Computed values

Zr2CoNiSi2 in R-3m by PBEsol => elastic constant C33 176.8 GPa, elastic constant C44 62.07 GPa, Poisson's ratio (Hill average) 0.365, longitudinal speed of sound in a polycrystal 5.824 km/s, transverse speed of sound in a polycrystal 2.687 km/s, elastic Debye temperature 354.9 K
rhombohedral Ca2AuP in R3m, #160 by PBEsol => elastic constant C33 60.24 GPa, elastic constant C44 20.22 GPa, Poisson's ratio (Hill average) 0.304, longitudinal speed of sound in a polycrystal 3.697 km/s, transverse speed of sound in a polycrystal 1.960 km/s, elastic Debye temperature 220.4 K
rhombohedral TaMo2C2 in R-3m, #166 by PBEsol => elastic constant C33 508.5 GPa, elastic constant C44 86.30 GPa, Poisson's ratio (Hill average) 0.312, longitudinal speed of sound in a polycrystal 6.541 km/s, transverse speed of sound in a polycrystal 3.418 km/s, elastic Debye temperature 500.8 K
rhombohedral Ag4Al in R-3m, #166 by r2SCAN => elastic constant C33 170.8 GPa, elastic constant C44 27.67 GPa, Poisson's ratio (Hill average) 0.365, longitudinal speed of sound in a polycrystal 4.014 km/s, transverse speed of sound in a polycrystal 1.848 km/s, elastic Debye temperature 241.5 K
tetragonal Ti2Pd2Co2ZnAl in P-4m2, #115 by r2SCAN => elastic constant C33 241.9 GPa, elastic constant C44 98.11 GPa, Poisson's ratio (Hill average) 0.337, longitudinal speed of sound in a polycrystal 5.828 km/s, transverse speed of sound in a polycrystal 2.893 km/s, elastic Debye temperature 407.2 K
hexagonal ScNbNi4Al2 in P-6m2, #187 by PBEsol => elastic constant C33 243.4 GPa, elastic constant C44 53.25 GPa, Poisson's ratio (Hill average) 0.322, longitudinal speed of sound in a polycrystal 6.118 km/s, transverse speed of sound in a polycrystal 3.138 km/s, elastic Debye temperature 437.3 K
rhombohedral AuSnBi in R-3m, #166 by rVV10 => elastic constant C33 63.22 GPa, elastic constant C44 14.34 GPa, Poisson's ratio (Hill average) 0.423
tetragonal ZrNiPdSi2 in I-4m2, #119 by HSE06 => elastic constant C33 291.4 GPa, elastic constant C44 85.45 GPa, Poisson's ratio (Hill average) 0.319, longitudinal speed of sound in a polycrystal 6.234 km/s, transverse speed of sound in a polycrystal 3.215 km/s, elastic Debye temperature 438.2 K
tetragonal MoRu3Si2 in P4/mmm, #123 by r2SCAN => elastic constant C33 464.0 GPa, elastic constant C44 118.0 GPa, Poisson's ratio (Hill average) 0.297, longitudinal speed of sound in a polycrystal 7.004 km/s, transverse speed of sound in a polycrystal 3.763 km/s, elastic Debye temperature 530.7 K
Nb4AlSn in I422 by PBEsol => elastic constant C33 249.6 GPa, elastic constant C44 74.04 GPa, Poisson's ratio (Hill average) 0.326, longitudinal speed of sound in a polycrystal 5.614 km/s, transverse speed of sound in a polycrystal 2.851 km/s, elastic Debye temperature 362.0 K
tetragonal SrPbTe2 in P4/mmm, #123 by r2SCAN => elastic constant C33 95.50 GPa, elastic constant C44 12.88 GPa, Poisson's ratio (Hill average) 0.258, longitudinal speed of sound in a polycrystal 3.290 km/s, transverse speed of sound in a polycrystal 1.878 km/s, elastic Debye temperature 187.5 K
trigonal Mo2Ru in P-3m1, #164 by PBEsol => elastic constant C33 454.7 GPa, elastic constant C44 78.07 GPa, Poisson's ratio (Hill average) 0.382, longitudinal speed of sound in a polycrystal 5.927 km/s, transverse speed of sound in a polycrystal 2.591 km/s, elastic Debye temperature 355.0 K